Computed values

At the r2SCAN level, Pd4Pt4Cu [#139] shows a N(E_F) with SOC of 1.34 per eV per atom.

According to r2SCAN, La5Au3Al17 [#107] has a N(E_F) with SOC of 0.27 per eV per atom.

At the r2SCAN level, Y2RhIr3 [#166] shows a N(E_F) with SOC of 0.61 per eV per atom and a cohesion energy calculated with SO coupling of 6.29 eV atom⁻¹.

At the r2SCAN level, BaIr2Ga3 [#63] shows a N(E_F) with SOC of 0.42 per eV per atom.

At the r2SCAN level, LaRh2IrGa4 [#166] shows a N(E_F) with SOC of 0.29 per eV per atom.

At the r2SCAN level, Pt2AuZn3 [#123] shows a N(E_F) with SOC of 0.26 per eV per atom.

At the r2SCAN level, Zr4GaSb [#124] shows a N(E_F) with SOC of 0.51 per eV per atom.

At the r2SCAN level, Pd2Pt4Cu3 [#156] shows a N(E_F) with SOC of 0.88 per eV per atom.

At the r2SCAN level, EuAcPd4 [#216] shows a N(E_F) with SOC of 0.80 per eV per atom.

According to r2SCAN, YRhSbO [#129] has a N(E_F) with SOC of 0.43 per eV per atom.

At the r2SCAN level, Sr2AuZn2 [#38] shows a N(E_F) with SOC of 0.67 per eV per atom.

According to r2SCAN, LaHgSi [Cmcm] has a N(E_F) with SOC of 0.42 per eV per atom.